Calculated properties

zinc-blende cadmium monosulfide (F$\bar{4}$3m), bismuth at the sulfur position (Bi$_{\mathrm{S}}$) by DFT (r2SCAN) -> Bader charge of the Bi atom (defect charge +5) 1.25 e, Bader charge of the Bi atom (defect charge +3) 0.58 e, Bader charge of the Bi atom (defect charge +1) -0.10 e, Bader charge of the Bi atom (defect charge 0) -0.33 e, Bader charge of the Bi atom (defect charge -1) -0.53 e
hydroxylated monoclinic HfO2(-111), with 2.3 terminal OH, 2.3 bridging OH and 2.3 H2O per nm², recoil ejection of H2O from the surface, kick along the outward normal to the group H2O as a whole, which has 1 O-Hf bond to the surface and whose O lies 0.25 Å below the highest atom, 1.31 nm² cell at 0 K, one trajectory after a recoil of 1.59 eV by r2SCAN molecular dynamics (remark: may be off, as the trajectory didn't conserve energy well) -> kinetic energy of the H2O along the normal (at 13.3 fs) 1.16 eV, kinetic energy of the H2O along the normal (at 29.8 fs) 0.74 eV, kinetic energy of the H2O along the normal (at 49.3 fs) 0.49 eV, kinetic energy of the H2O along the normal (at 71.8 fs) 0.35 eV, kinetic energy of the H2O along the normal (at 100.3 fs) 0.27 eV
hydrogen interstitial (H_i) in low-density amorphous InGaZnO$_{4}$, density 5.24 g/cc by HSE06 (relaxed in HSE06) (remark: a learned potential made the glass; not checked against measurements; in r2SCAN it would probably ionise first at some sites) -> standard deviation over sites of the lowest single-hop barrier (charge -1, H moves among the metals) 0.25 eV
baddeleyite (zirconium(IV) oxide), niobium at the zirconium position (Nb$_{\mathrm{Zr}}$), charge -1, spin 1, about C1 symmetry, nucleus: Zr with 7 O at 2.07 to 2.26 Å, 3.43 Å from the atom with the most spin by DD-PBE0 on HSE06 geometries (remark: hardly checked against measurements for such a metal; the isotropic part is numerically unsure by about 3 MHz; the isotropic part lacks core polarization) -> isotropic ⁹¹Zr hyperfine coupling a -3.40 MHz
gold dialuminide (Fm$\bar{3}$m), vacancy-mediated migration of zinc, substitutional on the Al site, paired with V_Al by RPBE on r2SCAN geometries (remark: not checked against measurements) -> solute-vacancy binding energy (positive if they attract) 0.03 eV
wurtzite AlN (P63mc), Li on Al's site next to Si on Al's site, charge 0, spin 1/2, about C1 symmetry, nucleus: N with 3 Al at 1.88 to 1.89 Å and 1 Li at 2.36 Å, with the most spin by r2SCAN on HSE06 geometries (remark: in a test radical the isotropic part was over 25% off the all-electron value) -> isotropic ¹⁴N hyperfine coupling a 41.1 MHz, axial ¹⁴N hyperfine coupling b (A∥ = a + 2b) 32.5 MHz
Sb diffusion along the coincidence interface of Ru(0001) with Ti-terminated TiN(111), matched at 16:13 surface cells, rotated by 13.9°, TiN strained by 0.3% and 0.3% by RPBE (remark: the same calculation in r2SCAN missed its lab check; an idealized interface) -> segregation energy from its most stable site in bulk Ru (negative if bound) -0.83 eV
amorphous Ga2O3, nearest metal to an H on metal at an O vacancy holding two H (charge +2) by LAK ΔSCF on r2SCAN geometries (remark: not checked against measurements; a learned potential made the glass) -> scatter (1σ) of the core-level Ga 2p binding-energy shift (over 8 sites where that is Ga) 0.36 eV
hexagonal boron nitride, aluminum at the boron position (Al$_{\mathrm{B}}$), at the measured lattice, charge -1, spin 1/2, about Cs symmetry, nucleus: B with 3 N at 1.44 to 1.45 Å, 2.53 Å from the atom with the most spin, mean of 2 alike by r2SCAN on HSE06 geometries (remark: this charge is never the stable one) -> quadrupole coupling eQVzz/h of ¹¹B 3.65 MHz, net spin on the atom (in its Voronoi cell) 0.024 electrons
exchange reaction WCl$_{5}$(g) + GeH$_{4}$(g) → WHCl$_{4}$(g) + GeH$_{3}$Cl(g) by ωB97X-D3(BJ) -> activation entropy at 298 K and 1 bar (from separated reactants, doublet path) -142.7 J/(mol K), zero-point contribution to the activation enthalpy (from separated reactants, doublet path) 7.7 kJ/mol
zinc monosulfide (F$\bar{4}$3m), Zn-site Mg at the 30° S-core Shockley partial, Burgers vector 1/6⟨112⟩, line along ⟨110⟩, glide plane (111), core structure: glide set, unreconstructed, one defect per 15.2 Å of line by DFT (r2SCAN) -> distance from Mg to its nearest atom (in the bulk, charge 0) 2.42 Å, Löwdin charge of Mg (in the bulk, charge 0) 1.45 e, relaxation volume (in the bulk, charge 0) 5.9 Å³
oxidative attack of aqueous H$_{2}$O$_{2}$, together with HF, on the Ge–Si bond of the SiGe model cluster Ge(SiH$_{3}$)$_{2}$(OH)-SiH$_{3}$, 3 extra explicit H2O, preassociated etchant at 1 mol/L, multistep oxidation by PBE0-D3(BJ)/SMD//B3LYP-D4 (remark: this method missed its lab check; ωB97M-V's barriers for Ge and SiGe are far above those from measured etch rates) -> Gibbs energy barrier at 25 °C (largest rise from the reactants or any minimum reached first) 78.2 kJ/mol, log10 of the Eyring rate per bond in s⁻¹ (25 °C, 1 mol/L of preassociated etchant) -0.9
reaction Zr(CH3)Cp2* → ZrCp2* + CH3* on Si-terminated ZrSi2(021) (axes c < a < b) by rev-vdW-DF2 (remark: this method puts whole depositions too far uphill) -> reaction energy (each species adsorbed separately) -1.15 eV
amorphous In-Ga-O with In:Ga = 1:2, Ga atom (neighbours O at 1.79, 1.83 and 1.88 Å; H at 1.65 Å; nearest metal Ga at 2.96 Å; 1.65 Å from the defect) at an O vacancy holding two H (charge +2; as one H on metal and a hydroxyl; the missing O was bonded to 2 Ga; nearest metals Ga at 1.8 Å, Ga at 2.0 Å, Ga at 2.7 Å, In at 3.3 Å and In at 3.5 Å) by LAK ΔSCF on r2SCAN geometries (remark: not checked against measurements; a learned potential made the glass; without the cell's charged background, about 0.2 eV higher per unit of positive charge) -> core-level Ga 2p binding-energy shift (relative to its element's mean in the defect-free film) 0.52 eV
bare Rh(111), surface Rh atom (bonded to 9 Rh, and to Cl and Ti of the adsorbate; 0.1 Å above the adsorbate-free surface's top heavy atom; one of 2 alike) beside the adsorbed product of the step TiCl3* → TiCl2* + Cl* (earlier: TiCl4 dissociates at its bond to Cl), coverage 1.01 per nm² by RPBE ΔSCF on r2SCAN+rVV10 geometries (remark: its lab check passed, but had no case like this; the product may have lower forms) -> core-level Rh 3d5/2 binding energy (from the Fermi level, calibrated to one measured line) 306.93 eV, core-level Rh 3d5/2 binding-energy shift (relative to the substrate's own line) -0.29 eV
subsurface interstitial H under the Ru(10-11) surface, 1.5 H atoms/nm², most stable site 2.15 to 4.3 Å deep by rev-vdW-DF2 -> height of H above the clean surface's top atoms -4.17 Å, distance from H to the nearest Ru 1.93 Å, Bader charge of H -0.18 e
cleavage of the Si–N bond by H$_{3}$PO$_{4}$ in water for the SiF$_{3}$-NHSi(CH$_{3}$)$_{3}$ cluster model of SiCN, microsolvated by 3 extra waters, 1 mol/L etchant, associative route by ωB97M-V/C-PCM//B3LYP-D4 (remark: this method missed its lab check; no saddle was found, so a constrained structure stands in for it) -> Gibbs energy of the fifth transition state relative to the separated reactants (Si-N breaks, 25 °C) 36.7 kJ/mol
zinc-blende Si$_{0.5}$Ge$_{0.5}$, boron–vacancy complex (B$_{\mathrm{Si}}$–V$_{\mathrm{Si}}$), ordered-alloy cell, N↑ − N↓ equivalent to 2 μB with defect charge -1 and 1 μB with defect charge -2 by DD-r2SCAN (remark: the spin is unsure; the pair isn't bound at some charges; such barriers missed their lab check, and real ones can be far lower) -> Marcus capture barrier (electron capture at charge -1) 0.08 eV
the first intermediate in the aqueous cleavage of the Si-Ge bond of Si(OH)F2-GeH3 (a cluster model of SiGe) by water, 3 further explicit waters, in pure water, associative path; at this point: adduct by B3LYP-D4/C-PCM -> Si-Ge distance (bond to the leaving group) 2.394 Å
CuAu-type In$_{0.5}$Ga$_{0.5}$As, carbon–tin complex (C$_{\mathrm{As}}$–Sn$_{\mathrm{In}}$), In and Ga in alternate (001) planes (the real alloy is mostly random), charge 0, Cs symmetry, local vibrational mode: the highest of 3 by DFT (r2SCAN) -> isotope shift of the harmonic wavenumber (¹³C in place of ¹²C at the defect's C) -19.5 cm-1
transition state of the gas-phase abstraction Ir(Me-amd)(CO)2 + NH2 → Ir(CH3NC(CH3)NCH2)(CO)2 + NH3, doublet path; Me-amd: N,N'-dimethylacetamidinate by ωB97X-D3(BJ) -> magnitude of the imaginary frequency 493 cm-1, Ir-N distance (additional bond between the two reactants) 2.06 Å, Ir-N Mayer bond order (additional bond between the two reactants) 0.70, total Hirshfeld charge on the first reactant's atoms 0.10 e, net spin population on the first reactant's atoms 0.88
adsorbate-free hexagonal La$_{2}$O$_{3}$(0001), etch step *OH + *OH → *O + H2O(g) (H2O forming from OH and a neighbouring OH; once the site has reacted with 2 HBr), 1.20 nm² surface cell by RPBE//r2SCAN+rVV10 (remark: not checked against measurements; the initial surface may have a lower form) -> reaction energy (to the separated products) 1.13 eV
amorphous Ga-Zn-O with Ga:Zn = 5:1, Ga atom (bonded to 4 O; 2.56 Å from the defect) at an O vacancy (charge +2; the missing O was bonded to 2 Ga and 1 Zn; nearest metals Zn at 2.1 Å, Ga at 2.4 Å, Ga at 2.6 Å, Ga at 2.9 Å and Ga at 3.2 Å) by DFT (r2SCAN) (remark: not checked against measurements; a learned potential made the glass; without the cell's charged background, about 0.2 eV higher per unit of positive charge; with the core hole its sign may differ) -> initial-state Ga 1s binding-energy shift (relative to its element's mean in the defect-free film) 0.51 eV, initial-state Ga 1s binding-energy shift (relative to the same atom without the defect) 0.70 eV
cyclo[CH2CH2CHCHCH] adsorbed on Al/Cu-terminated η2-CuAl(001) (axes b < c < a) by rev-vdW-DF2 -> shortest bond from adsorbate C to surface Al 2.03 Å, longest C-C bond length within the adsorbate 1.56 Å
Si(111), with one F on each top Si atom, after adsorbing 6.9 F per nm², removal of one surface atom as SiF4(g), 1.15 nm² cell by HSE06//r2SCAN+rVV10 (remark: not checked against measurements; a rebuilt layer, which a real surface needn't reach; an upper bound) -> removal energy (at the easiest site found, with any ligands taken from the surface) 0.39 eV
surface dissociation step CH$_{2}$NH$_{2}$* + * → CH$_{2}$NH* + H* on Si/Ti-terminated Ti$_{5}$Si$_{3}$(0001) by harmonic transition-state theory on RPBE//rev-vdW-DF2 (remark: the program warned about an electronic state) -> log10 of the forward rate constant in s⁻¹ (200 °C) 1.5, log10 of the forward rate constant in s⁻¹ (300 °C) 3.6, log10 of the forward rate constant in s⁻¹ (400 °C) 5.0, log10 of the backward rate constant in s⁻¹ (300 °C, per site at unit coverages) -3.9
α-cristobalite SiO2(101) with 4.9 single silanols per nm², band of the bend of OH bonded to Si (mixed with the Si-O stretch of OH bonded to Si; motion of the slab's own bonds; 4 modes per cell) at the reacting site before the step La-O-H* + HfCl4 → La-O-HfCl3* + HCl (earlier: LaCp3 binds at O-H and loses Cp as CpH, then H2O replaces the grafted group's Cp with OH, releasing CpH (twice)), 1.6 nm² cell by r2SCAN+rVV10 (remark: other bonds also changed, which the equation doesn't show) -> share of the named motion in the band 40 %
reactant complex of the gas-phase protolysis ScCp2Cl + N2H4 → Sc(NH2NH)CpCl + CpH, spin singlet by r2SCAN-D4//ωB97X-D3(BJ) (remark: not checked against measurements) -> enthalpy at 298 K relative to the separated reactants -106.0 kJ/mol
a-In–Ga–Zn–O with cation ratio In:Ga:Zn = 3:1:1, O atom (bonded to 2 In and 2 Zn; 2.98 Å from the defect) at interstitial H (charge -1; as H on metal; nearest metals Zn at 1.6 Å, In at 2.3 Å, In at 2.6 Å, Zn at 3.7 Å and Ga at 3.7 Å) by DFT (r2SCAN) (remark: such values missed their lab check; a learned potential made the glass; usually not the lowest form at this charge; includes a lasting rearrangement of the glass) -> quadrupole coupling C_Q of ¹⁷O 2.65 MHz, field-gradient asymmetry η 0.84
sinoite (disilicon dinitride oxide), nitrogen–nitrogen complex (N$_{\mathrm{O}}$–N$_{\mathrm{O}}$), charge +2, atom: Si with 4 N at 1.68 to 1.95 Å, 1.9 Å from the defect by DFT (r2SCAN) -> Bader charge of Si (ground state) 3.05 e, change in the Bader charge of Si (from the perfect crystal) -0.08 e
single Cs atom on suspended single-layer 1H-MoTe$_{2}$ with one V_Te in the top face by RPBE on r2SCAN+rVV10 geometries (remark: not checked against measurements) -> barrier to pass through the sheet from where it lands (from above) 4.30 eV, barrier to pass through the sheet from where it lands (from below) 3.48 eV
iridium monosilicide (Pnma), one P atom captured by the Si monovacancy by DFT (r2SCAN) (remark: not checked against measurements; the lowest interstitial has a host atom off its site, which may take a high barrier to reach; in the undisturbed crystal it would dissolve less, bind to vacancies more strongly and perhaps move faster) -> log10 of the vacancies per host atom needed to trap half of the P (100 °C) -70.0, log10 of the vacancies per host atom needed to trap half of the P (400 °C) -38.7, log10 of the vacancies per host atom needed to trap half of the P (800 °C) -24.2